Calculated properties

Within rev-vdW-DF2, solid Ni(C14H14) (C14H14 has SMILES C(=CCc1cc[cH-]c1)Cc1cc[cH-]c1) (molecular crystal, space group P21/c, 8 formula units per primitive cell) is found to have a mean Ni-C bond length of 2.169 Å, a shortest intermolecular C-H contact of 2.64 Å, a shortest intermolecular H-H contact of 2.23 Å, a shortest intermolecular C-C contact of 3.46 Å and a shortest intermolecular Ni-C contact of 4.09 Å.